Calculated properties

Compound	Space group	Case	Method	Remark	Result
T-phase (P42/nmc) HfO2 (112) film with 8 layers of metal ions and vacuum on both sides	-	indexed on a 3.6 × 3.6 × 5.2 Å cell, in-plane lattice relaxed, with areas as cut, bare	PBEsol on r2SCAN+rVV10 geometries	not checked against measurements	parent bulk phase energy with the monoclinic (P21/c) bulk set to zero 134.8 meV per cation
α-cristobalite SiO2(101) with single silanols (one OH per surface Si) at 4.9 per nm²	-	reaction O-SiH(NMe2)2* + H2O2 → O-Si(NMe2)2(OH)* + H2O (oxidant's insertion; following O-H* + SiH(NMe2)3 → O-SiH(NMe2)2* + HNMe2; the grafted Si is bonded to one O of the surface), 1.63 nm² cell	r2SCAN+rVV10	-	zero-point energy correction to the activation energy from the adsorbed state -0.10 eV; ZPE contribution to the saddle-point energy relative to the separated reactants -0.03 eV; ZPE correction to the adsorption energy of the unreacted adsorbed state 0.07 eV; ΔE_ZPE of the overall reaction, from separated reactants to separated products 0.02 eV
As in place of one Ta atom 1.2 Å below the Si-terminated TaSi2(10-12) surface	-	-	BEEF-vdW on rescaled rev-vdW-DF2 geometries	the same calculation in rev-vdW-DF2 missed its lab check on pure metals; metastable, as the impurity lies lower away from the site	E_form(As_Ta) with respect to AsH3(g) − 3/2 H2(g) and solid Ta 1.90 eV
a-InGaZnO4 (cooling rate 270 K/ps)	-	O atom (bonded to 1 In and 3 Ga; 3.17 Å from the defect) at an O vacancy (charge +2; the missing O was bonded to 1 In and 2 Ga; nearest metals Ga at 2.1 Å, In at 2.2 Å, Ga at 2.4 Å, Zn at 3.0 Å and Ga at 3.0 Å)	HSE06 on r2SCAN geometries	such values missed their lab check; a learned potential made the glass; includes a lasting rearrangement of the glass	¹⁷O quadrupolar coupling constant C_Q -3.17 MHz
amorphous WO3 with 4.1 OH per nm² (a model of tungsten's native oxide)	-	reaction O-H* + MoOCl4 → O-MoCl4(OH)*, 1.46 nm² cell	optB88-vdW//r2SCAN+rVV10	not checked against measurements; one patch of a glass that a learned potential made; other bonds change too	energy of the adsorbed products relative to the separated reactants -0.45 eV
amorphous In-Ga-Zn-O (In:Ga:Zn = 3:2:1)	-	16 O atoms (those within 4 Å of the defect) at an O vacancy holding two H (charge 0; as two H on metals; the missing O was bonded to 2 In, 1 Ga and 1 Zn; nearest metals Zn at 1.9 Å, Ga at 2.1 Å, In at 2.5 Å, In at 3.1 Å and In at 3.6 Å)	r2SCAN meta-GGA	not checked against measurements; a learned potential made the glass	mean O 1s ΔBE (initial state, same atoms, defective minus defect-free) -0.06 eV
gaseous B(SiH3)Cl2	-	name: dichloro(silyl)borane	ωB97M-V without VV10//ωB97X-D3(BJ)	-	permanent dipole moment (PDM) 0.47 D
gaseous AlBr3⁺	-	doublet, cation of: aluminium tribromide	ωB97X-D3(BJ)	-	harmonic vibrational wavenumber (mode 1 of 6, in increasing order) 77 cm^-1; harmonic vibrational wavenumber (mode 2 of 6, in increasing order) 127 cm^-1; harmonic vibrational wavenumber (mode 3 of 6, in increasing order) 130 cm^-1; harmonic vibrational wavenumber (mode 4 of 6, in increasing order) 245 cm^-1; harmonic vibrational wavenumber (mode 5 of 6, in increasing order) 330 cm^-1; harmonic vibrational wavenumber (mode 6 of 6, in increasing order) 630 cm^-1
gas-phase negative ion formation via e⁻ + CdBr2 → CdBr⁻ + Br	-	-	CCSD(T)//ωB97X-D3(BJ)	not checked against measurements	0 K thermochemical limit for the reaction 0.95 eV
hexagonal Zr5Ir3	P63/mcm, hexagonal	r2SCAN structure	LAK + Boltzmann transport with a constant relaxation time	the same calculation in r2SCAN missed its lab check on Hall coefficients for a constant mean free path; so anisotropic that a polycrystal's value can lie far from the mean	ordinary RH at 295 K (H ∥ a, low-field limit, negative if electron-like) 0.112 ×10⁻¹⁰ m³/C; low-field ordinary Hall coeff. (295 K, B ∥ c, n-type negative) -28.5 ×10⁻¹⁰ m³/C; ordinary ⟨RH⟩ (295 K, B → 0, orientation average) -9.44 ×10⁻¹⁰ m³/C
interstitial H in amorphous Ga2O3	-	180-atom sample no. 4	HSE06 hybrid DFT	a learned potential made the glass; the activation energy is too high, to judge by measurements	activation energy for long-range migration out of the deepest trap site, charge +1 1.30 eV
monoclinic β-Ga2O3 (C2/m) with 5.56% of the O atoms replaced by S (3.2×10²¹ cm⁻³)	-	periodic array of neutral dopants, site beside 3 Ga (1 of them tetrahedral), at the undoped r2SCAN lattice, no spin-orbit coupling	HSE06 on r2SCAN geometries	not checked against measurements	v_doped/v_undoped (conduction band velocity, supercell folding corrected, at the filling level for one electron per dopant) 0.98; unfolded conduction-band spectral weight at the Fermi level expected for one electron per dopant 91 %; S-projected weight of the conduction band at the EF expected for one electron per dopant 3.1 %; replaced-atom character of the undoped conduction band at the energy corresponding to a filling of one electron per dopant 3.2 %
wurtzite gallium mononitride	P63mc, hexagonal	O substituting for N, charge +1, atom: Ga with 3 N at 1.92 Å and 1 O at 2.03 Å, 2.0 Å from the defect	r2SCAN meta-GGA	-	ground-state q_Bader(Ga) 1.65 e; Ga Bader charge variation ΔQ with respect to the perfect lattice 0.04 e
reaction SiCl2(NH3)(g) → SiCl(NH3)(g) + Cl(g)	-	-	PBE0-D3(BJ)//ωB97X-D3(BJ)	not checked against measurements	bond dissociation energy D_0 4.38 eV
bare Mo(110) surface	-	reaction MoO2Cl2 → MoO2Cl2* (between the inhibitors) at a full inhibitor layer of butylamine (bound by BuNH2 → C4H10N* + ½ H2; 5.9 per nm²), less one molecule per cell,, 1.54 nm² cell, gas at 10 Pa	transition-state theory on r2SCAN+rVV10	not checked against measurements; from a constrained structure, not a true saddle; the adsorbed precursor is ionized, so this holds only at about one per cell; the inhibitors move aside, over an unknown barrier; the top may be a constrained point on the way into the layer; with estimated vibrations	lg(A/s⁻¹) for the forward reaction of the adsorbed reactant, T = 400 °C 12.2; log10[k(400 °C)/s⁻¹] for the adsorbed precursor state reacting 3.4
GeSi3	P-4m2	Fe on Ge's site, an ordered alloy	HSE06 hybrid DFT	this method missed its lab check on levels	E_ZPL (hole capture, initial charge -1) 0.60 eV; relaxation energy E_rel (hole capture, initial charge -1) 0.04 eV; emission maximum assuming radiative hole capture by a center of charge -1 0.57 eV; PL FWHM (300 K, hole capture, initial charge -1) 0.10 eV